Simulation summary

compound; space group; case; method; remark; result
OH-terminated amorphous SiO2 (4.1 OH nm⁻²); -; "surface O atom (bonded to H and Si, and to Si of the adsorbate; 0.5 Å below the adsorbate-free surface's top heavy atom) beside intact adsorbed SiH2, adsorbate coverage of 0.69 per nm²"; r2SCAN on r2SCAN+rVV10 geometries; "one small patch, and a learned potential made the glass; the surface is metastable, as it has a lower form; at best metastable, as a reacted form is lower"; "atoms-in-molecules (AIM) charge on O in the ground state -1.53 e; Bader atomic charge q(O) in the core-hole final state, hole charge counted -0.91 e"
monoclinic HfO2; P21/c; vacancy of O next to interstitial H, charge +1, on the O site with 3 Hf at 2.04 to 2.14 Å; r2SCAN meta-GGA; the H fills the vacancy; "avg. Bader charge (3 O sites, 2.9 Å from defect center) -1.35 e; Bader charge on a single O atom at 3.3 Å from the defect centre -1.35 e; Bader charge on a single O atom at 3.6 Å from the defect centre -1.35 e; Bader charge on a single Hf atom at 3.6 Å from the defect centre 2.65 e; Bader charge on a single O atom at 4.0 Å from the defect centre -1.34 e; Bader charge on a single O atom at 4.2 Å from the defect centre -1.34 e"
hydroxyl-terminated wurtzite ZnO(0001) with bridging OH at a surface density of 5.6 nm⁻²; -; "surface O atom (bonded to Zn, and to Zr of the adsorbate; accepting an H bond from O; 0.5 Å above the adsorbate-free surface's top heavy atom) beside the adsorbed product of the step O-H* + Zr(NMe2)4 → O-Zr(NMe2)3* + HNMe2, adsorbate coverage of 0.92 per nm²"; r2SCAN on r2SCAN+rVV10 geometries; "the slab has an unscreened polarization field; the product may have lower forms"; "atoms-in-molecules (AIM) charge on O in the ground state -1.22 e; Bader atomic charge q(O) in the core-hole final state, hole charge counted -0.76 e"
surface-hydroxylated m-ZrO2(-111) (4.5 OH_br/nm²); -; "O atom (in C4H10O3P; bonded to P, and to Zr of the surface) of reacted BuPO3H2 (split into C4H10O3P (on Zr) and H (on O)), adsorbate coverage of 0.75 per nm²"; r2SCAN on r2SCAN+rVV10 geometries; other products may be lower; "atoms-in-molecules (AIM) charge on O in the ground state -1.50 e; Bader atomic charge q(O) in the core-hole final state, hole charge counted -0.87 e; adsorbate Bader electron gain in the core-hole state (overstates charge transfer) 0.19"